First-principles data

crystal	symmetry	system	experiment	theory	remark	result
MnFeCo3PtNi2	#10	-	-	PBEsol+DMFT	-	largest lasting moment of a d shell in the paramagnet 3.228 μB; largest instantaneous moment of a d shell 3.469 μB
C10H10Br2N2	#2	P = 1 GPa	-	r²SCAN+D3(BJ)	without LO-TO splitting	top optical phonon 3232 cm-1
beta-CsSnBr3	-	biaxially strained by +3% in the (001) plane, cell otherwise fixed	-	HSE	-	mean distance to the nearest neighbour 3.178 Å; shortest distance from Cs to its first shell of neighbours 3.973 Å; longest distance from Cs to its first shell of neighbours 4.227 Å
Rb2SbSeCl5	#107	+1.12% [110]/[001] shear strain	-	BEEF-vdW	-	theoretical band gap 0.00 eV
Pd20AgAu3	#139	[110] axis strained uniaxially by +2.4%	-	GGA-PBEsol	-	volume 15.0 Å³/atom
Zr5Zn4Al	P4/mmm	-	-	HSE	doubtful: it relaxed to a cell whose proportions differ from the given one's by over 8%	lowest optical phonon at the zone centre (negative if imaginary) 63.51 cm⁻¹
HfSnS2Te2	P-3m1	+2% biaxial strain in the (0001) plane	-	HSE06+D3(BJ)	-	theoretical band gap 0.00 eV
Co3NiGe4	#12	-	-	GGA-PBEsol	-	energy of formation -0.30 eV/atom
Cs2Rb2KCuSb2	#166	biaxially strained by -2% in the (10-10) plane	-	evGW0@r²SCAN	-	theoretical band gap 1.81 eV
Pb2MgZnSe4	#47	-	-	HSE	-	theoretical band gap 0.00 eV
Ca4P2ClI	#166	-	-	PET-OMat-S+D3(BJ) (machine-learned potential)	-	volume 26.5 Å³/atom
As2O3	#160	[1-100] axis strained uniaxially by -2%	unstrained As2O3 (phase not stated): band gap 4.0 eV	HSE06+D3	-	theoretical band gap 4.69 eV
NiRh7Pd2	#5	biaxially strained by +1.6% in the (001) plane, cell otherwise fixed	-	GGA-PBEsol	-	mean distance to the nearest neighbour 2.646 Å; shortest distance from Ni to its first shell of neighbours 2.638 Å; longest distance from Ni to its first shell of neighbours 2.705 Å
Ba2TaO4	#139	-	-	r²SCAN+rVV10	-	volume 15.9 Å³/atom
La8P2Te4SeS	#12	-	-	r²SCAN	-	density 6.064 g/cm³; mean distance to the nearest neighbour 3.048 Å; lattice constant a 15.16 Å; lattice constant b 8.755 Å; lattice constant c 8.966 Å; β of the conventional cell 124.3 °
KBa2O6I	#148	-	-	WC	-	mean electron mass 0.62 m_e
CrAl	#221	-	-	HSEsol	-	largest spin moment on one atom 3.576 μB
Rh4NiCu	#156	[0001] axis strained uniaxially by -1.6%	-	GGA-PBEsol	-	volume 12.8 Å³/atom
Sr5Se4Te	I4/m	-	-	r²SCAN	-	bulk modulus 42 GPa
CaCoIn	Pnma	at 1.5 GPa	-	r²SCAN	-	volume 20.2 Å³/atom
BaPd2S4	P21/m	-	-	PBE0-1/3	-	theoretical band gap 3.09 eV
SnSiP2	I-42d	-	-	r²SCAN+SOC	-	volume 21.7 Å³/atom
Li2SiTe3	Imm2	on the lattice of Li2GeTe3	-	HSE	-	mean distance to the nearest neighbour 2.581 Å; mean distance from the Si site to its 4 nearest neighbours 2.563 Å
FrKNaSb	#164	fixed FrRbNaSb cell	-	HSE	-	theoretical smallest direct gap 0.640 eV; shear modulus (Hill average) 4.82 GPa; Young's modulus (Hill average) 11.35 GPa; elastic constant C11 23.82 GPa; elastic constant C12 6.46 GPa; elastic constant C13 4.16 GPa
CdN3	#14	-	-	revM06	-	theoretical smallest direct gap 3.454 eV
GeBi3O7	#20	fixed SnBi3O7 cell	-	r²SCAN	doubtful: the average over energy may be far from the value at the Fermi level itself, and can even change the other way	density of states within about 0.4 eV of the Fermi level 0.304 states/eV per atom
V6GePb	Pm-3	at 6 GPa	-	r²SCAN	-	lattice constant a 4.823 Å; density 8.665 g/cm³; mean distance to the nearest neighbour 2.374 Å; mean distance from the Pb site to its 12 nearest neighbours 2.729 Å
ordered Ta0.5Nb0.5Mo	#47	biaxially strained by -2% in the (010) plane	-	r²SCAN	-	volume 16.4 Å³/atom
MgV2O5	#63	P = 6 GPa	-	r²SCAN	-	volume 12.0 Å³/atom
HfZr3O8	I-42m	-	-	HSE	-	reflectance at 589 nm 13.72 %; refractive index at 589 nm 2.176; extinction coefficient at 589 nm 0.000; refractive index at 193 nm 2.990
CdSiN2	#122	biaxially strained by -2.4% in the (001) plane	-	GLLB-SC	-	theoretical smallest direct gap 3.619 eV
LiIn3	#221	-	-	SevenNet-l3i5 (machine-learned potential)	-	volume 23.9 Å³/atom